monoclinic PdTa2Te6 (C2/m), ultrathin sheet, 1L by optPBE-vdW (remark: doubtful: it includes the strain energy of another functional's geometry) => formation energy per atom -0.22 eV/atom
tetragonal CaMg8Rh4 (I4/mmm) by HSE06 => formation energy per atom -0.45 eV/atom
monoclinic In2Ga4Te5Se (Cm) by rev-vdW-DF2 => formation energy per atom -0.34 eV/atom
monoclinic Sn3Ge2 (Cm) by PET-MAD-S 1.6 (machine-learned potential) => formation energy per atom 0.25 eV/atom
cubic Nb12SeS3 (Fm-3) by SevenNet-l3i5 (machine-learned potential) => formation energy per atom -0.25 eV/atom
orthorhombic WMoTe4 (Cmm2) by MS1 (remark: doubtful: it includes the strain energy of another functional's geometry) => formation energy per atom -0.17 eV/atom
monoclinic Co4Ag4Cu3Ru (Cm) by PBEsol => formation energy per atom 0.35 eV/atom
monoclinic Ru3Pd3Al4Ga2 (C2/m) by SG4 (remark: doubtful: it includes the strain energy of another functional's geometry) => formation energy per atom -0.74 eV/atom
UCrO4 (P21/c) by r²SCAN (remark: doubtful: it includes the strain energy of another functional's geometry) => formation energy per atom -3.07 eV/atom
tetragonal La2NiAl4Ge2 (I4/mmm) by PBEsol => formation energy per atom -0.65 eV/atom
tetragonal LaCu2GaGe (P4/nmm) by PET-OMAD-S (machine-learned potential) => formation energy per atom -0.53 eV/atom
rhombohedral BiAlO3 (R3c) by HSE06 => formation energy per atom -2.13 eV/atom
triclinic Bi4Sb2Se9 (P-1) by PET-OMat-S+D3(BJ) (machine-learned potential) => formation energy per atom -0.36 eV/atom
MgBeSi2AsP3 (P1) by optB86b-vdW (remark: doubtful: it includes the strain energy of another functional's geometry) => formation energy per atom -0.33 eV/atom
Al2B5N5As2 (R3m) by r²SCAN (remark: doubtful: it includes the strain energy of another functional's geometry) => formation energy per atom -0.47 eV/atom
orthorhombic Sr3Mg2Au3Sn (Amm2) by vdW-DF2 (remark: doubtful: it includes the strain energy of another functional's geometry) => formation energy per atom -0.75 eV/atom